First-principles data

| compound | case | method | remark | result |
|---|---|---|---|---|
| cleavage of the Ga–As bond by HCl in water for the GaCl2(H2O)-AsH2 cluster model of GaAs | extra explicit H2O: 3, etchant: 1 mol/L, preassociated, pathway: metal binds incoming ligand first | r2SCAN-D4/SMD//B3LYP-D4 | this method missed its lab check; the metal has fewer neighbors than in many solids, so may react far more easily than its film; the metal may hold too few waters; ωB97M-V's barriers on metals are below measured ones | overall free-energy barrier ΔG‡ (25 °C, largest climb from the reactants or any earlier minimum) 43.6 kJ/mol; log10 of the reaction rate per bond in 1/s from the Eyring equation at 25 °C with the preassociated etchant complex at 1 M 5.2 |
| the gas-phase dissociation CH2F⁻ → CH2 + F⁻ | - | ωB97M-V//ωB97X-D3(BJ) | not checked against measurements | ΔE_diss(0 K) 2.05 eV |